According to PET-OMat-S (machine-learned potential), the (001) face of YCu3P2 (yttrium copper phosphide) (C2/m) (d_slab = 19.0 Å) has a γ_surf of 0.86 J/m².
At the rVV10 level, Sn on the As site (Sn_As) in AsNbO4 (P-1) (1-in-6 replacement) shows a total magnetic moment per cell of 1 μ_B and a largest atomic spin magnetic moment of 0.133 μ_B.
At the GGA-PBEsol level, the (10-10) face of Ru-Ir compound RuIr (P-3m1) (d_slab = 7.0 Å) shows a DOS within ~0.2 eV of EF of 1.210 states/eV per atom.
According to GGA-PBEsol, YSc2Hf3N6 (yttrium scandium hafnium nitride) (C2/m) has a volume of 11.7 Å^3/atom.